{"compound": "clean amorphous InGaZnO4 surface", "system": "Cl atom (bonded to Hf, and to Ga of the surface) of intact adsorbed HfCl4, coverage = 0.86/nm2", "method": "r2SCAN ΔSCF on r2SCAN+rVV10 geometries", "remark": "its lab check passed, but had no case like this; one small patch, and a learned potential made the glass", "core-level Cl 2p3/2 binding energy (from the vacuum level of the adsorbate-free surface, calibrated to one measured line) [eV]": 204.74}
{"compound": "TaN(001)/amorphous HfO2/TaN(001) with an excess of 4.8 O atoms nm⁻²", "system": "model's 27 Hf atoms bonded to seven O in the amorphous HfO2 in a stack", "method": "PBEsol on r2SCAN geometries", "remark": "atoms' shifts narrowly missed their lab check; one small model of the interface; the stack has a lower, rebuilt form; the shift's zero is unsure by a few tenths of an eV; the frozen core made Hf's shifts 21% too large in test molecules", "mean initial-state Hf 4f binding-energy shift (relative to the mean line 3 to 5.5 Å from the metal in the amorphous HfO2) [eV]": 0.07, "lowest initial-state Hf 4f binding-energy shift (relative to the mean line 3 to 5.5 Å from the metal in the amorphous HfO2) [eV]": -0.26, "highest initial-state Hf 4f binding-energy shift (relative to the mean line 3 to 5.5 Å from the metal in the amorphous HfO2) [eV]": 0.50}
{"compound": "single Mn atom on suspended single-layer 1H-MoSe2 with one V_Se in the top face", "system": "adatom binding site reached from the lower side", "method": "r2SCAN+rVV10", "Bader charge of Mn [e]": 0.73, "Hirshfeld moment of Mn [μB]": 5.34, "net spin moment [μB]": 7, "shortest Mn-Se distance [Å]": 2.60}
{"compound": "gadolinium-doped zinc blende Al0.67Sc0.33N, 8.33 at.% on the cation sublattice", "system": "fully relaxed, single Al28Sc16Gd4N48 SQS", "method": "r2SCAN+rVV10", "remark": "not checked against measurements", "lattice constant a [Å]": 4.607}
{"compound": "pseudomorphic Ti overlayer on Ag(111)", "method": "RPBE", "remark": "the same calculation in r2SCAN+rVV10 missed its lab check on wetting", "energy per atom to add monolayer 1 from the unstrained bulk metal (negative if it wets) [eV]": 0.82, "energy per atom to add monolayer 2 from the unstrained bulk metal [eV]": -0.26, "energy per atom to add monolayer 3 from the unstrained bulk metal [eV]": 0.11, "change in surface energy from the first monolayer, against the bulk metal [J/m²]": 1.70, "binding energy per atom of the first monolayer against free atoms (positive if bound) [eV]": 4.00, "energy per atom to bury the first monolayer under the substrate's top layer [eV]": -0.62}
{"compound": "hydroxylated (-111) face of monoclinic-phase HfO2 bearing 2.3 terminal and 2.3 bridging OH groups per square nanometer", "system": "C atom (bonded to 2 H, N and C) of intact adsorbed (3-aminopropyl)triethoxysilane, coverage = 0.76/nm2", "method": "PBEsol ΔSCF on r2SCAN+rVV10 geometries", "remark": "not checked against measurements; partly dissociated, with a bond stretched by over 18%; a bond of the surface opens", "core-level C 1s binding-energy shift (relative to C bonded to 2 H, N and C in gaseous APTES) [eV]": 0.04}
{"compound": "BN", "space_group": "#216", "system": "under uniaxial tension along [100], all other stress components relaxed", "method": "r2SCAN", "remark": "past the first instability in r2SCAN", "transverse strain (along [010], at 42.5% tensile strain) [%]": 1.3, "transverse strain (along [010], at 45% tensile strain) [%]": 1.7, "transverse strain (along [010], at 47.5% tensile strain) [%]": 2.1, "transverse strain (along [010], at 50% tensile strain) [%]": 2.6, "transverse strain (along [010], at 52.5% tensile strain) [%]": 3.1}
{"compound": "wurtzite GaN co-doped with Ca (8.33% of cation sites) and Zr (8.33% of cation sites)", "system": "fully relaxed, single Ga40Ca4Zr4N48 SQS", "method": "r2SCAN", "remark": "not checked against measurements", "lattice constant a [Å]": 3.273, "lattice constant c [Å]": 5.239}
{"compound": "dissociative attachment process e + PFBr → F + PBr⁻ in the gas phase", "method": "B2GP-PLYP-D3(BJ)//ωB97X-D3(BJ)", "remark": "not checked against measurements", "thermochemical threshold energy at 0 K [eV]": 3.52}
{"compound": "gas-phase dissociative electron attachment e⁻ + ZnEt(OSiH3) → Zn(OSiH3)⁻ + C2H5", "method": "ωB97M-V//ωB97X-D3(BJ)", "remark": "not checked against measurements", "thermochemical threshold energy at 0 K [eV]": 0.90}
{"compound": "bare Ru(0001) surface", "system": "reaction [C4H9S]* + Ru(dmpd)2 → dmpd* + [C4H9S]Ru(dmpd) (Ru(dmpd)2 = bis(2,4-dimethylpentadienyl)ruthenium) at a full inhibitor layer of butanethiol (bound by BuSH → C4H9S* + ½ H2; 5.7 per nm²), less one molecule per cell,, 1.57 nm² slab cell, gas phase at 10 Pa", "method": "transition-state theory on optB88-vdW//r2SCAN+rVV10", "remark": "not checked against measurements; from a constrained structure, not a true saddle; the final products' energy is unknown; with estimated vibrations", "log10 of the net rate per site in s⁻¹, ignoring competing reactions (150 °C)": -65.5, "log10 of the net rate per site in s⁻¹, ignoring competing reactions (250 °C)": -53.5, "log10 of the net rate per site in s⁻¹, ignoring competing reactions (350 °C)": -45.3}
{"compound": "amorphous In-Ga-Zn oxide (In:Ga:Zn = 1:4:1)", "system": "O atom (bonded to 3 Ga at 1.83 to 2.01 Å), defect-free, quenched sample 2", "method": "LAK on r2SCAN geometries", "remark": "such values missed their lab check; a learned potential made the glass", "quadrupole coupling C_Q of ¹⁷O [MHz]": 4.35}
{"compound": "BuOH adsorbed on bare Co(0001)", "system": "coverage 1.19 × 10¹⁴ cm⁻², molecular state", "method": "rev-vdW-DF2", "shortest bond from adsorbate O to surface Co [Å]": 2.13}
{"compound": "amorphous InGaZnO_x (In/Ga/Zn molar ratio 5/1/3)", "system": "nearest metal to an H on metal at an O vacancy holding one H (charge +1)", "method": "LAK ΔSCF on r2SCAN geometries", "remark": "not checked against measurements; a learned potential made the glass", "scatter (1σ) of the core-level Ga 2p binding-energy shift (over 4 sites where that is Ga) [eV]": 0.26}
{"compound": "antipolar orthorhombic (Pbca) ZrO2 with Al on 18.8% of the cation sites and compensating vacancies on 4.69% of the O sites", "system": "stress-free, one quasi-random Zr26Al6O61 cell", "method": "r2SCAN+rVV10", "volume per cation site [Å³]": 32.50}
{"compound": "Sc-doped wurtzite GaN with Sc on 50% of cation sites", "system": "biaxially strained (+1%) (0001) film, single Ga24Sc24N48 SQS, coherent polarization reversal through the layered hexagonal phase", "method": "r2SCAN+rVV10", "volume per cation site (at the transition state) [Å³]": 23.49, "c/a ratio (at the transition state)": 1.360, "calculated band gap (at the transition state) [eV]": 1.73}